compound, system, theory, remark, electric quadrupole interaction constant C_Q(⁶⁷Zn) [MHz]
amorphous InGaZnO₄ cooled from the melt at 270 K/ps, "Zn atom (bonded to 5 O at 1.98 to 2.33 Å), defect-free quenched configuration #6", HSE06 on r2SCAN geometries, such values missed their lab check; a learned potential made the glass, 33.6